First-principles data

Calculations on orthorhombic LiCa$_2$PtN$_2$ in No. 47 with r²SCAN yield a lowest principal value of ρ$_e$-ph at 300 K from the r2SCAN functional of 1.35 micro-ohm cm, a resistivity anisotropy ρ$_{max}$/ρ$_{min}$ (r2SCAN) of 250.65, a phonon contribution to the resistivity at 77 K (Ziman formula, r2SCAN meta-GGA) of 0.45 micro-ohm cm, a phonon-limited temperature coefficient of resistivity α (r2SCAN, 300 K) of 0.447 % per K, a Drude momentum relaxation time at T = 300 K calculated with r²SCAN of 73.5 fs and a r2SCAN plasma frequency of 4.12 eV.
With r²SCAN, we obtain for Pd5InSi in P4/mmm a lowest principal value of ρ$_e$-ph at 300 K from the r2SCAN functional of 7.38 micro-ohm cm, a resistivity anisotropy ρ$_{max}$/ρ$_{min}$ (r2SCAN) of 1.06, a phonon contribution to the resistivity at 77 K (Ziman formula, r2SCAN meta-GGA) of 1.37 micro-ohm cm, a phonon-limited temperature coefficient of resistivity α (r2SCAN, 300 K) of 0.36 % per K, a Drude transport lifetime τ$_{tr}$ at T = 300 K of 23.0 fs and a r2SCAN plasma frequency of 5.26 eV.
With r²SCAN, we obtain for cubic PtCd$_4$ in No. 229 a lowest principal value of ρ$_e$-ph at 300 K from the r2SCAN functional of 26.38 micro-ohm cm, a resistivity anisotropy ρ$_{max}$/ρ$_{min}$ (r2SCAN) of 1, a phonon contribution to the resistivity at 77 K (Ziman formula, r2SCAN meta-GGA) of 5.71 micro-ohm cm, a phonon-limited temperature coefficient of resistivity α (r2SCAN, 300 K) of 0.34 % per K, a Drude momentum relaxation time at T = 300 K calculated with r²SCAN of 28.6 fs and a r2SCAN plasma frequency of 2.55 eV.
With r²SCAN, we obtain for tetragonal ScTiAl$_6$ in No. 123 a lowest principal value of ρ$_e$-ph at 300 K from the r2SCAN functional of 9.17 micro-ohm cm, a resistivity anisotropy ρ$_{max}$/ρ$_{min}$ (r2SCAN) of 1.32, a phonon contribution to the resistivity at 77 K (Ziman formula, r2SCAN meta-GGA) of 0.83 micro-ohm cm, a phonon-limited temperature coefficient of resistivity α (r2SCAN, 300 K) of 0.411 % per K, a Drude momentum relaxation time at T = 300 K calculated with r²SCAN of 18.7 fs and a r2SCAN plasma frequency of 4.89 eV.
With r²SCAN, we obtain for cubic AcAg in No. 221 a lowest principal value of ρ$_e$-ph at 300 K from the r2SCAN functional of 17.71 micro-ohm cm.
With r²SCAN, we obtain for NbBeB in P63/mmc a lowest principal value of ρ$_e$-ph at 300 K from the r2SCAN functional of 10.89 micro-ohm cm, a resistivity anisotropy ρ$_{max}$/ρ$_{min}$ (r2SCAN) of 1.04, a phonon contribution to the resistivity at 77 K (Ziman formula, r2SCAN meta-GGA) of 0.76 micro-ohm cm, a temperature coefficient of resistivity (TCR) due to electron-phonon scattering at 300 K of 0.48 % per K, a Drude momentum relaxation time at T = 300 K calculated with r²SCAN of 51.1 fs and a r2SCAN plasma frequency of 2.93 eV.
Calculations on trigonal NaCaCu$_2$Sb$_2$ in No. 164 with r²SCAN yield a lowest principal value of ρ$_e$-ph at 300 K from the r2SCAN functional of 9.35 micro-ohm cm, a resistivity anisotropy ρ$_{max}$/ρ$_{min}$ (r2SCAN) of 162.11, a phonon contribution to the resistivity at 77 K (Ziman formula, r2SCAN meta-GGA) of 2.43 micro-ohm cm, a phonon-limited temperature coefficient of resistivity α (r2SCAN, 300 K) of 0.357 % per K, a Drude momentum relaxation time at T = 300 K calculated with r²SCAN of 23.9 fs and a r2SCAN plasma frequency of 3.83 eV.
With r²SCAN, we obtain for hexagonal MgNi$_3$In$_2$ in No. 191 a lowest principal value of ρ$_e$-ph at 300 K from the r2SCAN functional of 5.80 micro-ohm cm.